Relaxed structures from a DFT study of these cases:
- an N vacancy with added OH near the interface of Al2O3 on GaN(0001)
- an N vacancy near the interface of Al2O3 on GaN(0001)

They can include metastable forms and reference structures, such as a clean host or a free molecule. Learned potentials proposed many of the starting structures, and made any amorphous part.

A periodic cell (Al52Ga75H5N74O80, charge +2), relaxed in HSE06:
286
Lattice="11.4785 0 0 -0.4415 11.47 0 -0.3313 -0.3754 23.6772" pbc="T T T"
N 7.859 5.499 0.045
N 8.738 2.46 0.114
N 2.526 4.008 0.068
N 10.952 4.786 0.123
N 0.795 10.087 0.054
N 6.539 0.172 0.228
N 0.334 1.686 0.2
N 4.748 6.266 0.172
N 6.961 8.553 0.154
N 3.902 9.365 0.194
N 1.68 7.064 0.266
N 10.047 7.832 0.304
N 9.157 10.892 0.291
Ga 5.163 1.486 0.658
Ga 2.159 2.201 0.681
Ga 7.352 3.74 0.665
Ga 4.309 4.469 0.739
Ga 2.545 10.628 0.74
Ga 8.296 0.735 0.839
Ga 10.471 3.012 0.759
Ga 1.224 5.239 0.788
Ga 9.574 6 0.793
Ga 6.554 6.75 0.765
Ga 3.482 7.57 0.809
Ga 0.342 8.359 0.84
Ga 5.671 9.83 0.814
Ga 10.967 11.337 0.799
Ga 8.68 9.084 0.872
N 5.191 1.446 2.655
N 2.115 2.21 2.659
N 10.498 2.979 2.716
N 7.397 3.731 2.675
N 4.308 4.49 2.712
N 1.227 5.26 2.74
N 6.532 6.787 2.733
N 2.541 10.623 2.727
N 8.283 0.698 2.77
N 9.611 6.012 2.75
N 3.442 7.558 2.753
N 0.356 8.334 2.794
N 8.719 9.089 2.799
N 5.655 9.857 2.756
N 10.955 11.376 2.759
Ga 3.439 0.954 3.308
Ga 0.357 1.718 3.324
Ga 5.643 3.218 3.318
Ga 2.553 3.978 3.345
Ga 7.84 5.497 3.349
Ga 4.769 6.269 3.345
Ga 3.884 9.349 3.34
Ga 6.506 0.188 3.352
Ga 8.725 2.488 3.357
Ga 10.941 4.752 3.373
Ga 1.684 7.033 3.368
Ga 10.044 7.798 3.361
Ga 6.956 8.566 3.392
Ga 0.797 10.117 3.399
Ga 9.161 10.883 3.364
N 6.513 0.181 5.312
N 3.436 0.961 5.276
N 0.352 1.726 5.289
N 8.743 2.469 5.324
N 5.649 3.227 5.29
N 2.546 3.981 5.319
N 10.944 4.756 5.342
N 7.85 5.513 5.311
N 4.765 6.286 5.312
N 1.681 7.023 5.337
N 10.045 7.797 5.324
N 6.973 8.582 5.345
N 3.892 9.34 5.303
N 9.155 10.876 5.318
N 0.785 10.111 5.425
Ga 11.324 -0.017 5.884
Ga 8.275 0.686 5.948
Ga 5.197 1.458 5.937
Ga 7.409 3.737 5.941
Ga 4.322 4.496 5.914
Ga 6.537 6.79 5.941
Ga 3.45 7.561 5.929
Ga 0.326 8.254 5.89
Ga 5.654 9.867 5.946
Ga 2.63 10.655 5.875
Ga 2.109 2.203 5.959
Ga 10.503 2.975 5.968
Ga 1.228 5.239 5.969
Ga 9.602 6.015 5.959
Ga 8.743 9.089 5.96
N 11.36 -0.045 7.874
N 8.296 0.663 7.909
N 5.178 1.446 7.891
N 2.099 2.195 7.933
N 10.525 2.953 7.938
N 7.422 3.736 7.896
N 4.317 4.507 7.867
N 9.615 6.025 7.92
N 6.546 6.809 7.894
N 3.431 7.573 7.91
N 0.349 8.3 7.919
N 8.778 9.085 7.922
N 5.638 9.874 7.902
Ga 0.784 10.139 7.911
N 2.584 10.644 7.862
N 1.219 5.259 7.977
Ga 6.516 0.2 8.546
Ga 8.741 2.447 8.531
Ga 5.644 3.23 8.493
Ga 2.586 3.97 8.537
Ga 4.784 6.285 8.48
Ga 1.688 7.045 8.471
Ga 6.985 8.609 8.509
Ga 3.88 9.363 8.528
Ga 3.433 0.942 8.584
Ga 0.355 1.682 8.629
Ga 10.895 4.743 8.578
Ga 7.846 5.52 8.553
Ga 10.059 7.784 8.593
Ga 9.186 10.872 8.571
H 0.946 9.684 9.871
N 5.636 3.246 10.418
N 4.779 6.308 10.409
N 7.003 8.655 10.444
N 6.497 0.238 10.495
N 3.402 0.905 10.541
N 8.75 2.442 10.468
N 2.609 3.975 10.503
N 7.815 5.518 10.518
N 3.848 9.369 10.472
N 9.246 10.865 10.517
N 0.357 1.609 10.628
N 10.879 4.735 10.556
O 1.691 7.009 10.583
N 10.095 7.723 10.554
N 0.847 9.921 10.85
Ga 7.395 3.699 11.05
Ga 1.207 5.13 11.031
Ga 4.395 4.538 11.083
Ga 6.53 6.858 11.079
Ga 3.579 7.602 11.106
Ga 8.78 9.1 11.106
Ga 5.659 9.919 11.067
Ga 8.292 0.662 11.166
Ga 5.165 1.516 11.166
Ga 2.135 2.196 11.222
Ga 10.473 2.904 11.157
Ga 9.519 5.991 11.299
Ga 2.614 10.621 11.296
Ga 0.258 8.178 11.431
Ga -0.529 11.277 11.355
H 8.352 0.591 12.703
O 1.106 5.05 12.848
O 6.604 7.399 12.831
O 4.801 1.933 12.924
O 7.319 3.348 12.864
O 4.789 4.768 12.914
O 3.874 7.493 12.893
O 9.118 8.949 12.924
O 5.318 9.983 12.87
O 1.841 2.468 13.044
O 10.394 3.001 13.077
O 9.047 6.133 13.145
O -0.24 10.711 13.13
O 2.578 10.834 13.142
O 0.259 7.806 13.24
Al 8.162 7.675 13.686
Al 5.607 3.287 13.753
Al 0.499 3.59 13.812
Al 5.319 8.382 13.831
Al 8.713 2.901 13.901
Al 4.064 6.05 13.928
Al 0.867 6.344 14.033
Al 4.186 10.888 13.974
Al 10.565 9.217 14.153
Al 1.138 11.142 14.368
Al 2.835 2.399 14.546
O 8.653 1.323 14.746
O -0.282 5.186 14.836
O 2.481 6.159 14.772
Al 9.343 5.734 14.942
O 6.984 8.63 14.852
O 5.532 0.488 15.019
O 4.13 3.581 15
O 5.113 6.869 15.048
O 4.287 9.419 14.993
O 9.645 7.635 15.11
O 3.039 0.745 15.236
O 0.418 0.78 15.216
O 6.667 2.977 15.218
O 8.965 4.023 15.182
O 9.438 10.264 15.241
O 0.695 9.609 15.252
Al 10.143 0.523 15.398
O 1.361 3.136 15.354
Al 7.028 1.176 15.602
O 7.54 5.953 15.667
Al 7.96 9.649 15.959
Al 6.516 7.329 16.14
Al 7.456 4.229 16.294
Al 4.503 0.85 16.519
Al 2.46 6.505 16.512
Al -0.132 5.097 16.649
O 7.251 11.102 16.564
Al 0.63 2.001 16.664
Al 4.338 3.955 16.738
Al 4.089 9.17 16.686
O 10.32 1.513 16.836
O 0.75 6.584 16.761
O 2.615 8.223 16.843
Al 0.969 9.033 16.899
O 9.749 5.828 16.953
Al 9.605 7.608 17.052
O 7.961 8.278 17.087
O 6.152 1.449 17.209
O 3.808 2.366 17.296
O 5.915 4.524 17.367
O 3.213 5.207 17.421
O 5.333 8.049 17.359
O 10.752 8.899 17.447
O 0.072 3.604 17.522
O 3.988 10.763 17.473
O 8.502 3.836 17.774
Al 7.132 0.365 18.087
O 1.506 1.407 18.144
Al 9.517 2.458 18.05
O 1.538 9.835 18.472
Al 9.058 5.36 18.712
O 8.485 1.175 18.767
Al 3.295 2.321 18.99
O 9.684 7.201 18.997
Al 5.069 7.682 19.079
Al 10.282 9.334 19.123
Al 1.537 -0.028 19.206
Al 5.885 4.641 19.201
O 5.906 10.792 19.262
O -0.63 11.041 19.311
Al 0.312 3.473 19.39
O 2.142 3.678 19.39
Al 2.922 5.326 19.386
O 4.641 6.015 19.42
O 1.649 6.645 19.423
O 3.738 8.814 19.43
O 8.688 10.124 19.38
Al 4.091 10.651 19.377
O 10.546 2.215 19.495
O 10.702 4.962 19.459
O 3.389 0.596 19.606
Al 9.861 0.512 19.694
O 4.808 3.275 19.675
O 7.528 5.205 19.711
Al 1.931 8.446 19.657
Al -0.216 6.669 19.832
Al 7.116 9.693 19.882
O 6.493 8.104 19.951
O 0.097 8.501 20.089
O 1.58 -0.293 21.142
O 0.526 3.622 21.315
O 3.035 5.155 21.306
O 3.971 10.618 21.331
O 9.322 0.636 21.423
O 6.729 2.093 21.353
O 5.799 4.776 21.537
O 2.029 8.638 21.476
O 3.404 2.283 21.551
Al 5.238 2.945 21.553
O 8.955 3.86 21.589
O 10.775 6.32 21.567
O 7.245 9.758 21.65
Al 3.16 0.453 21.674
Al 7.596 5.132 21.651
O 8.019 6.921 21.736
Al 2.233 3.647 21.843
O 4.825 7.644 21.75
O 10.032 9.265 21.763
Al 0.473 9.589 21.774
Al 8.341 2.139 21.903
Al 10.6 4.519 21.913
Al 6.629 8.069 21.891
Al 4.476 5.899 21.984
Al 3.655 9 22.01
Al 8.768 10.48 22.145
Al 9.625 7.528 22.152
H 6.244 -0.235 22.886
H -0.027 1.284 22.858
H 1.339 6.722 22.925
N 3.091 0.511 23.656
N 5.258 2.867 23.655

A periodic cell (Al52Ga75H5N74O80, charge +2), relaxed in HSE06:
286
Lattice="11.4785 0 0 -0.4415 11.47 0 -0.3313 -0.3754 23.6772" pbc="T T T"
N 0.795 10.087 0.047
N 8.743 2.456 0.128
N 2.527 4.002 0.078
N 10.958 4.782 0.136
N 7.863 5.496 0.051
N 6.541 0.172 0.244
N 0.338 1.685 0.205
N 4.748 6.265 0.177
N 6.962 8.555 0.159
N 3.904 9.365 0.192
N 1.685 7.059 0.264
N 10.047 7.831 0.3
N 9.157 10.889 0.29
Ga 5.161 1.481 0.674
Ga 2.159 2.193 0.701
Ga 7.357 3.737 0.678
Ga 2.546 10.628 0.743
Ga 10.478 3.005 0.777
Ga 4.311 4.468 0.75
Ga 1.229 5.239 0.803
Ga 9.579 6.001 0.802
Ga 6.556 6.75 0.77
Ga 3.482 7.573 0.819
Ga 0.344 8.355 0.834
Ga 5.669 9.828 0.826
Ga 10.967 11.335 0.802
Ga 8.302 0.729 0.858
Ga 8.684 9.084 0.884
N 5.188 1.437 2.672
N 2.115 2.196 2.679
N 10.505 2.966 2.734
N 7.398 3.723 2.685
N 4.308 4.484 2.72
N 6.532 6.783 2.736
N 2.545 10.619 2.716
N 8.292 0.687 2.79
N 1.232 5.255 2.752
N 9.615 6.008 2.757
N 3.441 7.559 2.763
N 0.359 8.324 2.777
N 8.725 9.088 2.813
N 5.652 9.853 2.769
N 10.956 11.369 2.751
Ga 3.436 0.934 3.339
Ga 5.641 3.209 3.328
Ga 4.767 6.266 3.35
Ga 6.511 0.182 3.365
Ga 0.358 1.691 3.356
Ga 8.729 2.48 3.37
Ga 2.552 3.966 3.357
Ga 10.944 4.743 3.38
Ga 7.842 5.494 3.351
Ga 1.679 7.036 3.384
Ga 10.059 7.796 3.374
Ga 6.957 8.563 3.398
Ga 3.875 9.353 3.363
Ga 0.801 10.108 3.394
Ga 9.182 10.879 3.397
N 6.523 0.175 5.328
N 3.428 0.93 5.313
N 0.351 1.68 5.325
N 8.743 2.462 5.341
N 5.643 3.212 5.3
N 2.541 3.963 5.33
N 10.945 4.737 5.347
N 7.849 5.508 5.311
N 4.763 6.276 5.316
N 10.063 7.794 5.334
N 3.879 9.345 5.327
N 1.674 7.026 5.351
N 6.968 8.578 5.351
N 0.793 10.093 5.352
N 9.19 10.872 5.36
Ga 5.19 1.437 5.947
Ga 7.403 3.732 5.935
Ga 4.316 4.485 5.916
Ga 9.609 6.012 5.947
Ga 6.534 6.784 5.938
Ga 3.448 7.558 5.928
Ga 0.343 8.304 5.944
Ga -0.079 -0.094 5.98
Ga 8.292 0.673 5.956
Ga 2.102 2.183 5.98
Ga 10.516 2.949 5.97
Ga 1.229 5.237 5.962
Ga 8.748 9.076 5.954
Ga 5.646 9.863 5.95
Ga 2.561 10.62 5.952
N 8.305 0.66 7.936
N 5.178 1.433 7.914
N 10.53 2.94 7.949
N 7.404 3.739 7.894
N 4.307 4.494 7.871
N 9.605 6.008 7.909
N 6.538 6.803 7.895
N 3.438 7.563 7.913
N 0.352 8.277 7.925
N 8.773 9.065 7.915
N 5.648 9.877 7.916
N 2.561 10.613 7.91
N -0.048 -0.124 7.96
N 2.079 2.175 7.964
N 1.223 5.238 7.971
Ga 1.688 7.028 8.438
Ga 6.518 0.193 8.548
Ga 8.737 2.471 8.494
Ga 5.631 3.224 8.494
Ga 2.576 3.949 8.537
Ga 7.84 5.522 8.543
Ga 4.777 6.274 8.476
Ga 6.985 8.601 8.503
Ga 3.886 9.358 8.526
Ga 0.83 10.044 8.525
Ga 9.218 10.844 8.537
Ga 3.42 0.917 8.581
Ga 10.9 4.744 8.553
Ga 10.066 7.767 8.562
Ga 0.329 1.639 8.661
N 8.733 2.505 10.447
N 5.614 3.249 10.424
N 4.77 6.297 10.409
N 6.996 8.651 10.44
N 3.381 0.912 10.547
N 2.591 3.96 10.506
N 10.876 4.803 10.537
N 7.809 5.534 10.517
N 10.09 7.74 10.53
N 3.881 9.367 10.476
N 0.964 9.834 10.508
N 9.196 10.847 10.481
N 6.506 0.259 10.569
O 1.713 6.996 10.57
N 0.268 1.653 10.697
H 0.24 10.483 10.77
Ga 8.314 0.711 10.964
Ga 7.36 3.733 11.044
Ga 1.213 5.144 11.016
Ga 10.445 3.029 11.146
Ga 4.367 4.537 11.088
Ga 6.513 6.861 11.072
Ga 3.582 7.602 11.097
Ga 8.775 9.082 11.079
Ga 5.665 9.906 11.087
Ga 5.124 1.537 11.185
Ga 2.091 2.184 11.229
Ga 2.599 10.607 11.238
Ga 9.511 6.032 11.29
Ga 0.297 8.202 11.307
Ga 10.833 0.244 11.78
H 9.367 0.83 12.476
O 7.303 3.315 12.847
O 1.116 5.064 12.834
O 6.573 7.404 12.825
O 4.757 1.951 12.943
O 4.771 4.776 12.923
O 3.854 7.504 12.891
O 9.081 8.959 12.907
O 5.317 10.001 12.887
O 1.82 2.475 13.046
O -0.233 10.669 13.044
O 10.382 3.091 13.073
O 9.027 6.145 13.139
O 2.547 10.815 13.101
O 0.256 7.832 13.153
Al 8.13 7.681 13.671
Al 5.584 3.297 13.763
Al 0.502 3.625 13.814
Al 5.295 8.392 13.833
Al 8.704 2.937 13.898
Al 4.04 6.066 13.929
Al 0.859 6.379 13.983
Al 4.146 10.895 13.971
Al 10.549 9.181 14.121
Al 1.127 11.135 14.335
Al 2.831 2.394 14.531
O 8.613 1.309 14.646
O -0.276 5.226 14.828
O 2.451 6.185 14.772
O 6.968 8.636 14.845
Al 9.34 5.754 14.939
O 5.513 0.495 15.009
O 4.119 3.576 15.01
O 5.095 6.88 15.046
O 4.257 9.427 14.99
O 0.372 0.785 15.129
O 9.656 7.65 15.092
O 3.023 0.728 15.207
O 6.67 2.991 15.212
O 8.965 4.038 15.188
O 0.673 9.608 15.221
O 9.423 10.266 15.189
O 1.355 3.135 15.349
Al 10.098 0.524 15.36
Al 7.013 1.182 15.581
O 7.526 5.964 15.649
Al 7.958 9.652 15.941
Al 6.503 7.337 16.135
Al 7.452 4.242 16.298
Al 4.495 0.851 16.522
Al 2.432 6.508 16.519
O 7.272 11.125 16.536
Al 0.603 1.99 16.627
Al -0.151 5.1 16.649
Al 4.328 3.958 16.745
Al 4.071 9.169 16.685
O 10.281 1.522 16.779
O 0.734 6.572 16.823
O 2.59 8.231 16.828
O 9.73 5.841 16.934
Al 0.954 9.058 16.89
Al 9.606 7.619 17.054
O 7.959 8.284 17.07
O 6.152 1.447 17.195
O 3.807 2.365 17.309
O 5.911 4.528 17.367
O 3.21 5.216 17.416
O 5.324 8.054 17.354
O 10.737 8.926 17.437
O 0.03 3.587 17.501
O 3.979 10.765 17.466
O 8.5 3.844 17.771
Al 9.536 2.473 18.033
Al 7.145 0.372 18.073
O 1.461 1.361 18.071
O 1.531 9.841 18.462
Al 9.058 5.367 18.708
O 8.494 1.188 18.75
Al 3.353 2.341 19.025
O 9.683 7.208 18.983
Al 5.064 7.686 19.078
Al 10.273 9.338 19.127
Al 1.525 -0.018 19.184
Al 5.895 4.653 19.206
O 5.903 10.803 19.245
O -0.639 11.039 19.325
Al 0.315 3.477 19.378
O 2.148 3.668 19.363
O 10.713 4.971 19.425
Al 2.92 5.328 19.388
O 4.642 6.015 19.416
O 1.658 6.647 19.436
O 3.733 8.821 19.414
O 8.675 10.13 19.366
Al 4.085 10.659 19.371
O 10.556 2.214 19.483
O 3.378 0.607 19.588
Al 9.856 0.52 19.693
O 4.834 3.278 19.683
O 7.534 5.211 19.713
Al 1.927 8.453 19.652
Al -0.211 6.671 19.822
O 6.488 8.113 19.947
Al 7.106 9.703 19.883
O 0.095 8.499 20.077
O 1.579 -0.284 21.134
O 0.533 3.636 21.305
O 3.042 5.144 21.304
O 3.966 10.623 21.32
O 9.32 0.639 21.422
O 6.736 2.097 21.364
O 3.408 2.287 21.537
O 5.804 4.781 21.543
O 2.028 8.648 21.469
Al 5.25 2.95 21.579
O 8.963 3.861 21.594
O 10.766 6.314 21.555
O 7.239 9.764 21.649
Al 3.154 0.456 21.679
Al 7.602 5.134 21.662
O 8.015 6.925 21.735
O 4.822 7.646 21.746
O 10.027 9.265 21.751
Al 0.473 9.599 21.773
Al 8.347 2.14 21.919
Al 2.233 3.645 21.86
Al 10.606 4.518 21.931
Al 6.627 8.074 21.895
Al 4.475 5.9 21.992
Al 3.653 9.005 22.011
Al 8.765 10.482 22.147
Al 9.623 7.528 22.151
H 6.251 -0.233 22.902
H -0.019 1.288 22.863
H 1.351 6.711 22.923
N 3.093 0.513 23.656
N 5.26 2.865 23.663

A periodic cell (Al52Ga75H5N74O80, charge +1, net moment 1 μB), relaxed in HSE06:
286
Lattice="11.4785 0 0 -0.4415 11.47 0 -0.3313 -0.3754 23.6772" pbc="T T T"
N 7.866 5.497 0.043
N 0.796 10.088 0.037
N 8.746 2.456 0.12
N 2.53 4.001 0.072
N 10.96 4.782 0.127
N 6.544 0.173 0.235
N 0.34 1.685 0.195
N 4.751 6.266 0.168
N 6.964 8.555 0.151
N 3.908 9.366 0.185
N 1.688 7.06 0.253
N 10.05 7.832 0.291
N 9.159 10.888 0.283
Ga 5.164 1.481 0.671
Ga 2.161 2.192 0.698
Ga 7.361 3.737 0.676
Ga 4.314 4.469 0.746
Ga 2.548 10.628 0.738
Ga 10.481 3.006 0.772
Ga 1.231 5.24 0.797
Ga 9.582 6.002 0.798
Ga 6.559 6.75 0.767
Ga 3.485 7.574 0.814
Ga 0.347 8.356 0.829
Ga 5.672 9.829 0.823
Ga 10.968 11.336 0.797
Ga 8.304 0.73 0.854
Ga 8.687 9.083 0.88
N 5.19 1.439 2.663
N 2.117 2.196 2.67
N 10.507 2.967 2.724
N 7.4 3.724 2.677
N 4.311 4.485 2.71
N 1.234 5.256 2.742
N 9.617 6.009 2.748
N 6.535 6.784 2.728
N 2.547 10.621 2.706
N 10.958 11.37 2.741
N 8.293 0.688 2.782
N 3.444 7.56 2.752
N 0.36 8.326 2.767
N 8.727 9.089 2.805
N 5.655 9.854 2.761
Ga 3.438 0.935 3.337
Ga 5.643 3.21 3.328
Ga 4.769 6.266 3.348
Ga 6.512 0.183 3.365
Ga 0.36 1.692 3.354
Ga 8.731 2.481 3.369
Ga 2.555 3.967 3.353
Ga 10.946 4.744 3.377
Ga 7.844 5.495 3.351
Ga 1.681 7.037 3.38
Ga 10.061 7.797 3.373
Ga 6.96 8.564 3.397
Ga 3.877 9.354 3.36
Ga 0.803 10.109 3.392
Ga 9.184 10.88 3.395
N 6.524 0.176 5.322
N 3.431 0.931 5.304
N 0.353 1.682 5.317
N 8.744 2.462 5.333
N 5.645 3.213 5.294
N 2.545 3.964 5.317
N 10.945 4.738 5.336
N 7.851 5.509 5.306
N 4.765 6.276 5.308
N 1.676 7.028 5.337
N 10.065 7.795 5.326
N 6.971 8.578 5.345
N 3.881 9.347 5.317
N 0.795 10.096 5.343
N 9.191 10.873 5.352
Ga 5.191 1.439 5.949
Ga 7.405 3.733 5.938
Ga 4.317 4.487 5.918
Ga 9.612 6.013 5.949
Ga 6.534 6.785 5.94
Ga 3.449 7.559 5.929
Ga 0.345 8.304 5.945
Ga -0.077 -0.092 5.981
Ga 8.293 0.673 5.958
Ga 2.104 2.186 5.978
Ga 10.517 2.951 5.97
Ga 1.231 5.239 5.958
Ga 8.75 9.077 5.957
Ga 5.646 9.863 5.952
Ga 2.563 10.621 5.951
N 8.304 0.661 7.932
N 5.179 1.437 7.912
N 10.527 2.94 7.944
N 7.405 3.74 7.894
N 4.307 4.497 7.87
N 9.607 6.01 7.906
N 6.539 6.805 7.893
N 3.441 7.566 7.903
N 0.353 8.28 7.917
N 8.774 9.068 7.913
N 5.649 9.878 7.914
N 2.563 10.615 7.906
N -0.048 -0.12 7.955
N 2.083 2.176 7.957
N 1.224 5.237 7.953
Ga 8.737 2.469 8.498
Ga 5.63 3.227 8.5
Ga 2.573 3.953 8.54
Ga 7.843 5.524 8.547
Ga 4.774 6.279 8.481
Ga 1.689 7.027 8.458
Ga 6.987 8.602 8.505
Ga 3.886 9.357 8.53
Ga 0.832 10.045 8.526
Ga 9.22 10.848 8.54
Ga 6.517 0.195 8.555
Ga 3.421 0.918 8.585
Ga 10.906 4.745 8.555
Ga 10.071 7.769 8.567
Ga 0.332 1.643 8.662
N 8.729 2.502 10.45
N 5.613 3.253 10.43
N 4.776 6.303 10.414
N 6.996 8.654 10.442
N 2.591 3.956 10.51
N 10.873 4.799 10.539
N 7.813 5.534 10.52
N 10.085 7.747 10.534
N 3.884 9.372 10.481
N 0.957 9.847 10.509
N 9.197 10.849 10.482
N 6.503 0.263 10.574
N 3.382 0.913 10.55
O 1.712 7.003 10.575
N 0.267 1.654 10.7
H 0.229 10.503 10.751
Ga 8.311 0.709 10.987
Ga 7.361 3.734 11.046
Ga 1.213 5.152 11.016
Ga 10.443 3.028 11.143
Ga 4.363 4.545 11.09
Ga 6.516 6.864 11.07
Ga 3.57 7.602 11.104
Ga 8.775 9.087 11.08
Ga 5.664 9.91 11.083
Ga 5.121 1.54 11.189
Ga 2.087 2.186 11.229
Ga 2.595 10.608 11.239
Ga 9.517 6.033 11.291
Ga 0.3 8.203 11.315
Ga 10.841 0.24 11.782
H 9.358 0.816 12.485
O 1.107 5.053 12.841
O 6.578 7.401 12.829
O 7.3 3.324 12.857
O 4.769 4.78 12.933
O 3.869 7.508 12.902
O 9.079 8.967 12.915
O 5.334 9.995 12.892
O 4.756 1.957 12.952
O 1.814 2.468 13.056
O 10.375 3.084 13.082
O -0.231 10.665 13.059
O 2.554 10.825 13.113
O 9.021 6.147 13.151
O 0.24 7.843 13.183
Al 8.132 7.684 13.668
Al 5.582 3.306 13.763
Al 0.496 3.615 13.811
Al 5.301 8.381 13.83
Al 8.704 2.937 13.897
Al 4.033 6.068 13.935
Al 0.849 6.375 13.977
Al 4.16 10.879 13.961
Al 10.555 9.182 14.118
Al 1.127 11.148 14.335
Al 2.825 2.404 14.538
O 8.6 1.31 14.653
O -0.289 5.232 14.835
O 2.44 6.191 14.779
Al 9.332 5.752 14.94
O 6.969 8.628 14.854
O 5.497 0.49 15.013
O 4.112 3.582 15.021
O 4.26 9.418 14.991
O 0.36 0.796 15.12
O 5.093 6.871 15.058
O 9.652 7.648 15.107
O 3.001 0.749 15.236
O 6.656 2.99 15.223
O 8.961 4.032 15.197
O 0.682 9.632 15.239
O 9.423 10.262 15.199
Al 10.089 0.522 15.351
O 1.343 3.146 15.361
Al 6.999 1.181 15.579
O 7.524 5.956 15.667
Al 7.958 9.648 15.945
Al 6.501 7.332 16.138
Al 7.45 4.236 16.305
Al 4.475 0.85 16.521
Al 2.419 6.499 16.527
O 7.26 11.118 16.535
Al 0.593 1.976 16.619
Al -0.163 5.076 16.647
Al 4.064 9.16 16.682
O 10.272 1.498 16.785
Al 4.33 3.957 16.752
O 2.577 8.226 16.837
O 9.725 5.836 16.948
O 0.735 6.523 16.875
Al 0.96 9.093 16.9
Al 9.611 7.618 17.048
O 7.962 8.284 17.081
O 6.14 1.44 17.197
O 3.806 2.368 17.325
O 5.912 4.524 17.379
O 3.219 5.218 17.427
O 5.321 8.053 17.358
O 10.749 8.918 17.444
O -0.006 3.563 17.507
O 3.968 10.758 17.463
O 8.498 3.836 17.78
Al 9.547 2.471 18.031
Al 7.142 0.371 18.069
O 1.442 1.35 18.067
O 1.539 9.85 18.475
O 8.492 1.187 18.748
Al 9.061 5.364 18.707
Al 3.37 2.347 19.043
O 9.69 7.214 18.994
Al 5.064 7.685 19.079
Al 10.266 9.32 19.134
Al 1.517 -0.014 19.19
Al 5.901 4.655 19.213
O 5.899 10.802 19.241
O -0.643 11.025 19.335
Al 0.314 3.465 19.378
O 2.147 3.665 19.359
O 10.715 4.965 19.432
Al 2.922 5.326 19.385
O 4.645 6.015 19.425
O 3.735 8.818 19.416
O 8.67 10.127 19.359
Al 4.08 10.657 19.362
O 10.555 2.203 19.492
O 1.667 6.646 19.452
O 3.378 0.61 19.587
Al 9.851 0.51 19.687
O 4.843 3.28 19.692
O 7.54 5.215 19.715
Al 1.931 8.451 19.654
Al -0.202 6.667 19.818
O 6.49 8.11 19.944
Al 7.102 9.702 19.877
O 0.103 8.497 20.08
O 1.579 -0.279 21.134
O 0.536 3.629 21.303
O 3.047 5.138 21.301
O 3.967 10.625 21.314
O 9.316 0.634 21.416
O 6.74 2.096 21.36
O 3.408 2.287 21.528
O 5.81 4.783 21.539
O 2.033 8.654 21.469
Al 5.257 2.951 21.585
O 8.966 3.86 21.588
O 10.772 6.313 21.552
O 7.236 9.765 21.643
Al 3.156 0.456 21.676
Al 7.607 5.135 21.663
O 8.018 6.926 21.73
O 4.824 7.647 21.741
O 10.024 9.264 21.739
Al 0.474 9.6 21.767
Al 8.35 2.139 21.913
Al 2.235 3.644 21.859
Al 10.609 4.517 21.923
Al 6.629 8.074 21.892
Al 4.478 5.901 21.984
Al 3.658 9.008 22.007
Al 9.627 7.527 22.144
Al 8.763 10.48 22.142
H 6.253 -0.232 22.894
H -0.016 1.288 22.853
H 1.353 6.712 22.912
N 3.096 0.514 23.648
N 5.263 2.866 23.654
